DFT results

GaB<sub>4</sub>As<sub>5</sub>(100) slab (space group No. 44), 3.5 Å film; PET-OMat-S (machine-learned potential); E<sub>surf</sub>: 0.76 J m⁻²
In<sub>4</sub>BiSb<sub>3</sub>O<sub>8</sub> (space group No. 166); PBEsol (remark: doubtful); mean density of states in a window of roughly ±0.4 eV centred on E<sub>F</sub>: 0.178 states/eV per atom
BiVO<sub>4</sub>(100) slab (space group No. 5), 12.6 Å film; PBEsol; E<sub>surf</sub>: 0.40 J m⁻²
wolframite-type MgMoO4 (space group P2/c); HSE06; smallest interatomic separation: 1.761 Å